First-principles data

According to r2SCAN+rVV10, a C atom (in a molecule with no bond to the surface; bonded to N and 2 C; C-N 1.37 Å, C-C 1.40 to 1.41 Å) of intact adsorbed benzotriazole on (101)-oriented α-cristobalite SiO2 with surface concentrations of 2.4 × 10¹⁴ OSi(CH3)3/cm² and 2.4 × 10¹⁴ OH/cm² (areal coverage of 0.61 per square nanometer) (remark: one of several forms of this termination) has a height z (z = 0 at the top heavy atom of the adsorbate-free surface) of 0.7 angstrom. At the r2SCAN+rVV10 level, an O atom (bonded to C; O-C 1.16 Å; one of 3 alike) of intact adsorbed Ni(CO)4 on pristine (010) facet of Pnma NiSi (smallest lattice constant b) (areal coverage of 0.89 per square nanometer) (remark: the thin slab distorts; the surface is metastable, as it has a lower form; partly dissociated, with a bond stretched by over 18%; at best metastable, as a reacted form is lower) shows a height z (z = 0 at the top heavy atom of the adsorbate-free surface) of 2.8 angstrom. At the r2SCAN+rVV10 level, an F atom (in F4W; bonded to W; F-W 1.85 Å) of the adsorbed product of the step WF5* → WF4* + F* (earlier: WF6 dissociates at its bond to F) on bare, unpassivated (-111) surface of the monoclinic polymorph of HfO2 (areal coverage of 0.76 per square nanometer) (remark: the product may have lower forms) shows a height z (z = 0 at the top heavy atom of the adsorbate-free surface) of 3.0 angstrom. At the r2SCAN+rVV10 level, a C atom (bonded to O and W; C-O 1.14 Å, C-W 2.05 Å; one of 2 alike) of intact adsorbed W(CO)6 on bare (10-10) face of AlN (areal coverage of 1.08 per square nanometer) (remark: at best metastable, as a reacted form is lower; a bond of the surface opens) shows a height z (z = 0 at the top heavy atom of the adsorbate-free surface) of 4.5 angstrom.